Simulation summary

YCuAl5 (space group P4/mmm, No. 123) by BLYP => formation energy -0.34 eV atom⁻¹